Calculated properties

hybrid DFT (HSE06) predicts that gallium substituting for lead (site 1 of 2) in Pb2HfSnO6 (No. 146) (1/6 substitution) (remark: doubtful: it includes the strain energy of another functional's geometry) has a substitutional energy of 0.92 eV.

HSE12s gives TiPdP (No. 62) an electronic DOS in a window of about ±0.4 eV centered on the Fermi energy of 0.501 states/eV per atom.

hybrid DFT (HSE06) gives boron substituting for aluminum (site 2 of 4) in In3GaAl4As8 (No. 6) (12.5% B-doped) a calculated widest band gap in the vicinity of the Fermi level of 1.408 eV and a calculated ε(lowest unoccupied) − ε(highest occupied) of 1.408 eV.

hybrid DFT (HSE06) predicts that CaAu4Al8Si (No. 99) has an electronic DOS in a window of about ±0.4 eV centered on the Fermi energy of 0.233 states/eV per atom.